Simulation summary

[transition-state theory on HSE06-D3(BJ)//r2SCAN+rVV10] (101) surface of α-cristobalite SiO2 with 4.9 Q³ silanols per nm², reaction O-AlEt2* + H2O2 → O-AlEt(OOH)* + C2H6 (co-reactant's ligand exchange; following O-H* + AlEt3 → O-AlEt2* + C2H6; the grafted Al is bonded to one O and one OH of the surface), slab area 1.63 nm² per cell (remark: r2SCAN+rVV10 missed its lab check on barriers): log10 of the rate constant of crossing the barrier in s⁻¹ (from the adsorbed state, 300 °C) = 6.5, log10 of the rate constant of crossing the barrier in s⁻¹ (from the adsorbed state, 400 °C) = 7.4